{"compound": "PdNi3", "space_group": "Cmmm, #65", "method": "PET-OMat-S (machine-learned potential)", "formation energy [eV/atom]": 0.05}
{"compound": "SrZrSi2", "space_group": "Amm2, #38", "method": "PET-OMat-S (machine-learned potential)", "volume [Å³/atom]": 23.0}
{"compound": "MgHg2ZnTe4", "space_group": "Pmm2, #25", "method": "PBEsol", "remark": "doubtful: the gap is so narrow that the bands may be inverted", "hole mass (harmonic mean over directions) [m_e]": 0.073}
{"compound": "HfWO5", "space_group": "Pmc21, #26", "system": "constrained to the TiWO5 lattice", "method": "PBEsol", "remark": "doubtful", "hole mass (harmonic mean over directions) [m_e]": 4.209}